Calculated properties

the ethyl-to-ethylene step CpRu(CO)2Et* → CpRu(CO)2(C2H4)* + H* on Ru(10-15) with a precoverage of 8.9 CO per square nanometre (cell cross-section 1.69 nm^2) was studied in r2SCAN+rVV10//rev-vdW-DF2 (remark: the same calculation in rev-vdW-DF2 missed its lab check on clean surfaces' barriers; any barrier to entering the layer is left out), where its energy of the transition state relative to the gas-phase reactant equals -1.98 eV.